Computed values

Task: estimate the HSE result for the (001) surface plane of Ru₆Al₅P (Immm) (6.3 Å film).
Answer: DOS within ~0.2 eV of EF 0.433 states/eV per atom

Task: estimate the r²SCAN result for Mg₂CoSn (P6₃/mmc).
Answer: DOS within ~0.2 eV of EF 0.551 states/eV per atom

Task: estimate the r2SCAN+D3(BJ) result for an atomically thin sheet of NiTe (R3m) (1 layer).
Answer: DOS within ~0.2 eV of EF 0.815 states/eV per atom

Task: estimate the vdW-DF result for the (010) surface of Ru5Pt2 (Immm) (5.7 Å film).
Answer: DOS within ~0.2 eV of EF 1.298 states/eV per atom

Q: What does HISS give for Pd₄AuSn (C2/m)?
A: The DOS within ~0.2 eV of EF is 0.266 states/eV per atom.

Task: estimate the r2SCAN+D3(BJ)+SOC result for the (100) surface plane of HfTaN (P4/nmm) (6.5 Å film).
Answer: DOS within ~0.2 eV of EF 0.639 states/eV per atom

Task: estimate the r²SCAN result for the (100) surface of PdAu3In2 (C2/m) (11.9 Å film).
Answer: DOS within ~0.2 eV of EF 0.310 states/eV per atom

Task: estimate the r2SCAN+SOC result for the (101̄0) surface plane of Ta₂C (P3̄1m) (17.1 Å film).
Answer: DOS within ~0.2 eV of EF 0.428 states/eV per atom

Q: What does r2SCAN+rVV10 give for the (100) surface of Ru2Ni3Al5 (Cmmm) (8.1 Å film)?
A: The DOS within ~0.2 eV of EF is 0.623 states/eV per atom.

Task: estimate the r2SCAN+D3(BJ) result for the (101) surface plane of CaCu₄Zn₄ (I4/m) (7.6 Å film) (remark: doubtful).
Answer: DOS within ~0.2 eV of EF 0.418 states/eV per atom

Task: estimate the r²SCAN result for the (001) surface plane of TaSi (P2₁3) (10.0 Å film).
Answer: DOS within ~0.2 eV of EF 0.399 states/eV per atom

Q: What does mBEEF give for the (112̄0) surface plane of ordered Ge₀.₅Si₂.₅C (P3m1) (5.0 Å film)?
A: The DOS within ~0.2 eV of EF is 0.485 states/eV per atom.

Task: estimate the PBEsol+SOC result for a (010)-cut slab of Zr₂O (about 8 Å thick, with Sn for the outermost Zr).
Answer: DOS within ~0.2 eV of EF 0.501 states/eV per atom

Task: estimate the r2SCAN+SOC result for BaGaSbF (P4/nmm).
Answer: DOS within ~0.2 eV of EF 0.177 states/eV per atom

Q: What does vdW-DF give for Ta₆Nb (R3̄)?
A: The DOS within ~0.2 eV of EF is 1.388 states/eV per atom.

Q: What does GGA-PBEsol give for the (11-20) surface of BaSr2Mg2In2 (R-3m) (5.2 Å film)?
A: The DOS within ~0.2 eV of EF is 0.967 states/eV per atom.

Q: What does r²SCAN give for the (101̄0) surface plane of BaNi₃ (R3̄m) (11.7 Å film)?
A: The DOS within ~0.2 eV of EF is 0.994 states/eV per atom.

Task: estimate the GGA-PBEsol result for the (112̄0) surface plane of CaCuZnAl (R3m) (6.4 Å film).
Answer: DOS within ~0.2 eV of EF 0.567 states/eV per atom

Q: What does r²SCAN give for the (101) surface of Hf2AgZn2 (P4/mbm) (10.2 Å film)?
A: The DOS within ~0.2 eV of EF is 0.730 states/eV per atom.

Q: What does r²SCAN give for the (100) surface plane of SrCuGaSi₂ (I4̄m2) (6.4 Å film)?
A: The DOS within ~0.2 eV of EF is 0.325 states/eV per atom.

Q: What does r²SCAN give for the (10-10) surface of Sc3Pt2Sn3 (P-62m) (12.8 Å film)?
A: The DOS within ~0.2 eV of EF is 0.479 states/eV per atom.

Task: estimate the DFT-LDA result for the (100) surface plane of U₂Ni₂Sn (P4/mbm) (6.7 Å film).
Answer: DOS within ~0.2 eV of EF 2.231 states/eV per atom, spin polarization ratio near the Fermi energy 38.20 % and largest local magnetic moment (spin contribution) 0.993 μ_B

Q: What does GGA-PBEsol give for Pd₇CuAs₂ (I4/mmm)?
A: The DOS within ~0.2 eV of EF is 0.462 states/eV per atom, the VRH shear modulus G is 49.94 GPa, the Young's modulus (Voigt–Reuss–Hill average) is 136.6 GPa, the C11 is 225.1 GPa, the C12 is 139.7 GPa and the C13 is 152.3 GPa.

Q: What does HSEsol give for the (101̄0) surface plane of TiTa₆Nb₂ (P3̄m1) (8.0 Å film)?
A: The DOS within ~0.2 eV of EF is 1.052 states/eV per atom.